DFT results

Co-site P at the Σ11 symmetric tilt grain boundary with (113) boundary plane and [1-10] tilt axis in fluorite CoSi2 (on the Co site under the strongest compression, 1 solute/0.94 nm²) was studied in r²SCAN (remark: not checked against measurements), where its solute segregation energy, referenced to a substitutional site in bulk CoSi2 (negative values favour segregation) equals 1.85 eV.

Within r²SCAN, Cl substituting for Co at the coincidence interface of Si-terminated CoSi2(111) with β-Si3N4(0001) (one solute atom per 0.49 nm², with Si3N4 strained -1.2% and -1.2% to fit a 4:1 surface-cell match at 0° rotation) (remark: not checked against measurements; an idealized interface, with no sites tried inside the Si3N4; the solute relaxes over 1 Å off that site) is found to have an E_seg at the most stable segregation site, relative to a substitutional site in bulk CoSi2 (negative if bound) of -1.38 eV.

Within r²SCAN, As replacing Si at the coincidence-lattice interface between Si-terminated CoSi2(111) and N-terminated TaN(0001) in the WC structure (solute on the most compressed Si site, one per 0.86 nm², 7:12 cell match, 10.9° rotation, TaN strain -2.2% and -2.2%) (remark: not checked against measurements; an idealized interface, with no sites tried inside the TaN; a lower structure may exist; the clean interface may be only metastable; the solute relaxes over 1 Å off that site) is found to have a solute segregation energy, referenced to a substitutional site in bulk CoSi2 (negative values favour segregation) of 0.73 eV.